| Compound | Symmetry | Case | Functional | Remark | Result |
|---|---|---|---|---|---|
| tetragonal In4AlAs4Sb | I-4m2, tetragonal | - | HISS | - | calculated widest gap near the Fermi level 0.808 eV; calculated gap between filled and empty levels 0.808 eV |
| orthorhombic La2Rh2Ga(1 1 0) surface | Cmce, orthorhombic | slab thickness = 7.6 Å | r2SCAN | - | density of states within about 0.2 eV of the Fermi level 0.796 states/eV per atom |
| rhombohedral GeBi2S4 | R-3m, rhombohedral | sheet, 2-layer | r2SCAN | - | electron effective mass 0.17 m_e |
| In4NPAs2 | P-42m | Ge substituting for As, 1 in 8 | PET-OMat-S (machine-learned potential) | - | substitution energy 1.10 eV |
| monoclinic SrCdSbBr | C2/m, monoclinic | - | PET-MAD-S 1.6 (machine-learned potential) | - | volume 32.7 Å³/atom |
| NaO2Br | P21/c | neutral Br vacancy, 32-atom cell | DD-r2SCANH | - | calculated gap between filled and empty levels 0.000 eV |
| Sn5S6Se4 | C2/m | sheet, 2 layers | LDA | - | ionization potential 6.35 eV |
| tetragonal Ag2CdSiTe4(1 0 0) surface | I-42m, tetragonal | slab thickness = 12.5 Å | PBEsol | - | ionization potential 5.42 eV |
| YScAs2O8 | I-4m2 | neutral As vacancy (site 2 of 2), 36-atom cell | r2SCAN | - | calculated widest gap near the Fermi level 2.139 eV; calculated gap between filled and empty levels 0.259 eV |
| rhombohedral Ru | R-3m, rhombohedral | neutral Ru vacancy (VRu) (site 1 of 2), simulation box of 36 atoms | r2SCAN | - | density of states within about 0.4 eV of the Fermi level 0.860 states/eV per atom |
| cubic Ba2TbSbO6 | Fm-3m, cubic | - | r2SCANh | doubtful | calculated widest gap near the Fermi level 3.523 eV |
| trigonal SrAgIn | P31m, trigonal | - | r2SCAN+SOC | - | density of states within about 0.4 eV of the Fermi level 0.554 states/eV per atom |
| cubic AgInBi | F-43m, cubic | - | HSE06 | doubtful | density of states within about 0.2 eV of the Fermi level 0.526 states/eV per atom; mean Fermi velocity 9.167 10⁵ m/s |
| triclinic Ta3WS6Te2 | P1, triclinic | neutral S monovacancy (VS) (site 5 of 6), simulation box of 24 atoms | HSE06+D3(BJ) | - | density of states within about 0.4 eV of the Fermi level 0.383 states/eV per atom |
| monoclinic CoPt2Ni3(0 1 0) surface | Cm, monoclinic | slab thickness = 6.6 Å | r2SCAN+rVV10 | doubtful: it includes the strain energy of another functional's geometry | surface energy 2.56 J/m2 |
| YIn2Sc3Pd6 | Immm | - | PET-MAD-S 1.6 (machine-learned potential) | - | volume 18.2 Å³/atom |
| BaCa2Mg | P4/mmm | Cu substituting for Mg, 1 in 8 | r2SCAN | - | density of states within about 0.4 eV of the Fermi level 1.136 states/eV per atom |
| orthorhombic AgC6F5 | Cmcm, orthorhombic | B-for-C substitution (BC) (site 1 of 4), dopant: B, 8.33% | HSE06+D3 | doubtful: two programs disagree under rVV10 | net spin moment of the cell 1 μB |
| LaAt3 | - | I substituting for At (2-fold site) in a sheet, 1 in 24 | PBEsol | - | ionization potential 5.39 eV |
| trigonal WCoGe | P31m, trigonal | As-for-Ge substitution (AsGe) (9-fold site), 1 in every 9 substituted | MACE-MPA-0 (machine-learned potential) | - | substitution energy 0.02 eV |
| α-Sn | - | substitutional Nb (NbSn), 1 in every 32 substituted | TM | - | density of states within about 0.4 eV of the Fermi level 0.251 states/eV per atom |
| rhombohedral MgCdZn4S6 | R3m, rhombohedral | neutral Cd monovacancy (VCd), 48-atom simulation cell, with respect to the elemental phases | LDA | doubtful: it includes the strain energy of another functional's geometry | formation energy 3.87 eV |
| monoclinic Cu2NiSnO4 | P2/m, monoclinic | Zn-for-Cu substitution (ZnCu) (site 1 of 2), 1 in every 8 substituted | r2SCAN+rVV10 | doubtful: the moment doesn't fit the electron count, so bands are partly filled on this k-mesh | net spin moment of the cell 7.833 μB; largest spin moment on one atom 1.655 μB |
| Ba2CaRuO6 | Fm-3m | - | LDA | not the ground state; doubtful | volume 13.8 Å³/atom |